Calculated properties

- wurtzite GaN with In on 16.7% of the cation sites, (0001) film at -1% biaxial strain, one quasi-random Ga40In8N48 cell, lowest unconstrained path found for polarization reversal in 48 formula units: r2SCAN+rVV10 transition-state cell volume normalised by the number of cation sites 23.98 Å³, c/a (TS) 1.684, calculated band-gap energy (at the transition state) 1.84 eV
- Os (P63/mmc), In on Os's site at the I2 stacking fault on (0001): r2SCAN meta-GGA (remark: this method missed its lab check; the reference site may not be converged) change in fault energy per 1% of sites, estimated for a dilute random solid solution -50.6 mJ/m²
- SiO2-covered Si(110), added Cl atom (bonded to 1 Si at 2.01 Å; 4.9 Å into the amorphous SiO2 from the interface) at a Si dangling bond (backed by three O) with added Cl (charge 0; 4.6 Å into the amorphous SiO2 from the interface) in a stack: PBEsol ΔSCF on HSE06 geometries (remark: atoms' shifts narrowly missed their lab check; one small model of the interface) Si-VBM-referenced Cl 2p3/2 binding energy Eb with single-line calibration to experiment 199.58 eV
- 4H-SiC (P63mc), C on Si's site next to Ti on Si's site, 4H polytype, charge -1, spin 1/2, on the quasi-cubic site of Si and the quasi-cubic site of Si, about C1 symmetry, nucleus: Si with 4 C at 1.83 to 1.90 Å, 3.16 Å from the atom with the most spin: r2SCAN on HSE06 geometries spin density integrated over the atom's Voronoi cell 0.015 electrons
- adsorbate-free (-111) face of monoclinic-phase HfO2, band of the skeletal bend at N bonded to two C and Hf (mixed with the skeletal bend at Hf bonded to N and six O; the lower in wavenumber of 2 such; one mode per cell) at the reacting site after the step SiMe2(NMe2)2 → SiMe2(NMe2)* + NMe2*, supercell cross-section 1.3 nm²: r2SCAN+rVV10 (remark: the product may have lower forms; less sure, as it couples to atoms that were held) share of the assigned vibration in the band 36 %
- atomic nitrogen adsorbed on the Ge(100)-(2×1) surface with one SH and one H per dimer, all SH groups on the same side of the dimer row, coverage 0.78 per nm², reacted: NH2 (with H2 from the surface, on Ge): rev-vdW-DF2//r2SCAN+rVV10 (remark: not checked against measurements; other products may be lower) reactive adsorption energy from the gas (negative if exothermic) -4.95 eV
- Si(100)-(2×1) slab fully Cl-capped at the dimers, one Cl per dimer atom, etch step (*Si)SiCl3 + Br(g) → *Si• + SiBrCl3(g) (Br• breaking the last Si-Si back bond; once the site has reacted with 2 Cl2), 1.18 nm^2 surface supercell: HSE06-D3(BJ)//r2SCAN+rVV10 with a CCSD(T) cluster correction (remark: not checked against measurements; includes the strain of a crowded layer; without the halogen atom's spin-orbit coupling) adsorption energy before reaction (negative if bound) -0.20 eV
- rutile tin dioxide (P42/mnm, tetragonal), N_i, in the most stable geometry along its diffusion pathway: HSE06 hybrid DFT (remark: a rival form or path lies close; not checked against measurements) relaxation volume ΔV_rel of the +1 charge state, Fermi energy at the valence band edge 9.3 Å³, trace of the relaxation volume tensor for q = +1, EF at the CBM 18.2 Å³
- protonolysis reaction Rh(CH3O)2Cl(g) + CH3OH(g) → Rh(CH3O)3(g) + HCl(g): ωB97M-V//ωB97X-D3(BJ) (remark: this method missed its lab check on transition metals' reaction enthalpies) molar reaction enthalpy ΔrH at T = 298 K 60.4 kJ mol⁻¹, Gibbs free energy of the products relative to the reactants at 100 °C and 1 bar 73.0 kJ mol⁻¹, Gibbs free energy of the products relative to the reactants at 200 °C and 1 bar 76.2 kJ mol⁻¹, Gibbs free energy of the products relative to the reactants at 300 °C and 1 bar 79.3 kJ mol⁻¹, Gibbs free energy of the products relative to the reactants at 400 °C and 1 bar 82.3 kJ mol⁻¹
- SiH3CH3 on the Si-terminated (110) surface of Mo5Si3: r2SCAN+rVV10//rev-vdW-DF2 (remark: the same calculation in rev-vdW-DF2 missed its lab check on binding energies; some starts fell apart, so it may be short-lived) ΔG of adsorption at 200 °C and a pressure of 10 Pa, harmonic adsorbate model -0.18 eV, ΔG of adsorption at 300 °C and a pressure of 10 Pa, harmonic adsorbate model 0.07 eV, ΔG of adsorption at 400 °C and a pressure of 10 Pa, harmonic adsorbate model 0.32 eV
- non-crystalline Ga-Zn oxide of metal composition Ga:Zn = 1:2, O atom (bonded to 2 Ga and 2 Zn; to 1 Ga and 2 Zn without the defect; 2.67 Å from the defect) at interstitial H (charge -1; as a hydroxyl; nearest metals Zn at 2.3 Å, Zn at 2.4 Å, Zn at 2.6 Å, Zn at 2.7 Å and Ga at 3.0 Å): HSE06 on r2SCAN geometries (remark: such values missed their lab check; a learned potential made the glass; metals trap two of the electrons, and in HSE06 such forms are almost never as stable as charge +1; includes a lasting rearrangement of the glass) ¹⁷O quadrupolar coupling constant C_Q 2.01 MHz
- hafnium nitride (HfN) (Fm-3m, cubic): PBEsol on rescaled r2SCAN geometries (remark: not checked against measurements) ballistic conductance per cross-sectional area of the bulk crystal for [011] transport at room temperature 1.17 ×10¹⁵ S/m²
- reaction Rh(acac)(cod)* + O* → Rh(CH3C(O)CHC(CH2)O)(cod)* + OH* on Rh(211) precovered with 7.9 O per nm², 1.78 nm² cell, acac: acetylacetonate, cod: 1,5-cyclooctadiene: r2SCAN+rVV10//rev-vdW-DF2 (remark: the same calculation in rev-vdW-DF2 missed its lab check on clean surfaces' barriers; the surface itself rearranges; the layer rearranges into a higher form than its reference, and a lower one may exist; the barrier may be too high, as the path starts above the reactants' lowest state; the slab's lower magnetic state isn't used) energy barrier measured from the isolated adsorbed reactants 1.68 eV
- amorphous SiO2 with one OH group to six Si (modelled as Si36O75H6), reaction Si-O + HBr → Si-Br + H-O of one molecule with one Si-O bond, at one 1.64 Å bond picked for a low transition state, with the attacked Si bonded to 4 O, and the leaving O to 2 Si at an angle of 125° to the bond, with the molecule beside it, before it reacts: r2SCAN+rVV10 (remark: the glass is a bond-switching model) QTAIM charge of the attacked Si center 3.27 e, partial charge (Bader) on the leaving O -1.63 e, q_Bader(Br of the molecule) -0.15 e, q_Bader(transferred H) 0.17 e
- gaseous ZrCl2(OEt), name: dichloro(ethoxo)zirconium: binary-encounter-Bethe (BEB) theory on G0W0 levels//ωB97X-D3(BJ) (remark: not checked against measurements) peak electron-impact total ionization cross section (TICS) 19.1 Å², peak position of the electron-impact ionization cross section 72 eV
- cation–anion codoped Pca2₁ Hf0.5Zr0.5O2 (Gd on 12.5% of cation sites, F on 6.25% of anion sites), fully relaxed, single Hf14Zr14Gd4O60F4 SQS: r2SCAN+rVV10 effective coordination number around O 3.4, average bond distance of O to its bonded neighbors 2.148 Å, effective coordination number around F 2.9, average bond distance of F to its bonded neighbors 2.227 Å
- tantalum (Ta) (Im-3m, cubic), random substitution of tantalum by copper, N_defects/N_sites = 3.0/100: DFT (PBEsol) density of states at the Fermi level 1.2 states/(eV atom)
- hydroxylated α-cristobalite SiO2(101) (single silanols, 4.9 OH/nm²), band of the C-C stretch of CH bonded to two C and Hf (mixed with the rock of CH3 bonded to N; the lower in wavenumber of 2 such; one mode per cell) at the reacting site before the step O-Hf(C5H5)(NMe2)2* → O-HfH(C5H5)(NMe2)* + MeN=CH2 (earlier: HfCp(NMe2)3 binds at O-H and loses NMe2 as HNMe2), supercell cross-section 1.6 nm²: DFT (PBEsol) (remark: not checked against measurements; rough, from few k-points) total in-plane IR intensity per cell (both components added) 0.2 km/mol
- rearranged bare C54-TiSi2(001) carrying 11.5 adsorbed N per nm², 1.57 nm^2 surface supercell: rev-vdW-DF2//r2SCAN+rVV10 (remark: a rebuilt layer, which a real surface needn't reach) work function (WF) 4.71 eV, Δφ vs. the unmodified surface 0.12 eV
- non-crystalline In-Ga oxide of metal composition In:Ga = 3:1, In atom (neighbours O at 2.03, 2.04, 2.05 and 2.10 Å; nearest metal Ga at 3.14 Å; 2.17 Å from the defect) at an O vacancy (charge +2; the missing O was bonded to 3 In; nearest metals In at 2.2 Å, In at 2.3 Å, In at 2.4 Å, Ga at 3.6 Å and Ga at 3.8 Å): r2SCAN meta-GGA (remark: not checked against measurements; a learned potential made the glass; includes a lasting rearrangement of the glass; without the cell's charged background, about 0.2 eV higher per unit of positive charge; with the core hole its sign may differ) initial-state In 1s core-level shift (CLS) from the mean In binding energy in the defect-free film 0.55 eV, defect-induced initial-state shift in the In 1s binding energy of the same atom 0.75 eV
- supported Ru_4 cluster on a single layer of MoTe2, best structure from the search, no reaction with the substrate: HSE06+D3(BJ)//r2SCAN+rVV10 (remark: the same calculation in r2SCAN+rVV10 missed its lab check; an atom lies within the surface; includes the cost of raising sunken adatoms to the surface; rests on an intact structure that is metastable against reacting with the surface; the program warned about an electronic state; the flat form isn't level) Eb/n relative to isolated adatoms (positive = attractive) -0.58 eV
- A-lanthanum oxide, Ge_La, charge -2, spin 1/2, about C1 symmetry, nucleus: Ge with 2 O at 1.94 to 1.98 Å and 1 La at 3.25 Å, part of the defect and with the most spin: HSE06 hybrid DFT (remark: this charge is never the stable one; the isotropic part lacks core polarization) a_iso(⁷³Ge) 46.4 MHz, uniaxial part (A∥ − A_iso)/2 of the Ge-73 hyperfine tensor -26.4 MHz
- vacuum-separated HfO2 (100) slab containing 6 cation planes and constructed from the non-centrosymmetric orthorhombic structure (space group Pca2_1), polar axis c, 1×2 cell, bare, 1 Si for Hf per 51 Å² cell, dopants in the middle layers: r2SCAN on r2SCAN+rVV10 geometries (remark: not checked against measurements; includes the doped film's leaving its phase) ΔE_sol (reactant α-cristobalite, product m-HfO2) 0.202 eV per Si
- HfZrO4 (Pc), Sr on Hf's site next to Ta on Hf's site, polar orthorhombic phase, Hf and Zr in alternate (001) planes, charge 0, spin 1/2, about C1 symmetry, nucleus: Ta with 7 O at 1.85 to 2.28 Å, part of the defect, 3.74 Å from the atom with the most spin: PBEsol on HSE06 geometries (remark: this charge is never the stable one) spin density integrated over the atom's Voronoi cell 0.000 electrons
- the reaction Ru(PhEt)(chd)* → Ru(cyclo[C(CHCH3)CHCHCHCHCH])(chd)* + H* on Ru(10-11), PhEt: ethylbenzene, chd: 1,3-cyclohexadiene: harmonic transition-state theory on r2SCAN+rVV10//rev-vdW-DF2 (remark: the same calculation in rev-vdW-DF2 missed its lab check on barriers; an adsorbate's ring lies on the surface, and has nearly left its metal) base-10 logarithm of the per-site reverse rate constant in s⁻¹ at 300 °C and unit coverages -22.9
- anatase titanium dioxide (I41/amd, tetragonal), Mn_Ti, 0 charge state, electron spin 3/2, approximately tetragonal (D2d) center: r2SCAN on HSE06 geometries spin population summed over all Mn atoms 2.78 electrons, spin population summed over all O atoms 0.14 electrons, spin population summed over all Ti atoms 0.07 electrons
- the reaction NH3* → NH2* + H* on Ir(111) precovered with 1.9 (Cp) per nm², 1.61 nm² cell: r2SCAN+rVV10//rev-vdW-DF2 (remark: the same calculation in rev-vdW-DF2 missed its lab check on clean surfaces' barriers; the layer rearranges into a lower form than its reference; the layer has a lower arrangement that the search missed) Ea,rev (from separately adsorbed products) 1.05 eV
- clean c-TaN(100) with a distorted structure, surface Ta atom (bonded to 5 N, and to N of the adsorbate; 0.6 Å below the adsorbate-free surface's top heavy atom; one of 2 alike) beside intact adsorbed SiH(NMe2)3, 0.65 nm⁻² coverage: r2SCAN ΔSCF on r2SCAN+rVV10 geometries (remark: its lab check passed, but had no case like this; the thin slab distorts; the surface is metastable, as it has a lower form; the slab is probably too thin, so it may be 0.4 eV off; its calibration, in a metal, may not carry over) Ta 4f7/2 BE (vs. EF, one-point calibration to experiment) 23.80 eV
- Al in place of one N atom 2.1 Å below the TiN(100) surface: RPBE on rescaled rev-vdW-DF2 geometries (remark: the same calculation in rev-vdW-DF2 missed its lab check on pure metals; metastable, as a structure with a displaced host atom lies over 1 eV lower; reference state: run without spin, though it may be magnetic) energy of segregation from the corresponding site 4.3 Å deep to this site (negative if favorable) -0.37 eV
- amorphous In-Ga-Zn oxide (In:Ga:Zn = 2:3:1), mean spectrum of 64 random O atoms, defect-free, 1 eV broadening, energy scale calibrated to ZnO's measured peak: r2SCAN with a full core hole (remark: not checked against measurements; a learned potential made the glass) σ_peak of the O K-edge absorption (single peak) 0.94 Mb
- HfF4* → HfF3* + F* on Si-terminated HfSi(210) (b < c < a): r2SCAN+rVV10//rev-vdW-DF2 (remark: the same calculation in rev-vdW-DF2 missed its lab check) activation barrier relative to the adsorbed reactant 0.93 eV, apparent activation energy relative to the gas-phase reactant -1.77 eV
- rs-Al0.75Sc0.25N with 2.08 cation% Mg and 2.08 cation% Zr, fully relaxed, single Al34Sc12ZrMgN48 SQS: HSE06 on r2SCAN+rVV10 geometries (remark: not checked against measurements) ΔE_VBM with respect to the wurtzite phase (aligned at anion sites) 1.00 eV, conduction band minimum relative to that of the wurtzite phase, anion-aligned -0.99 eV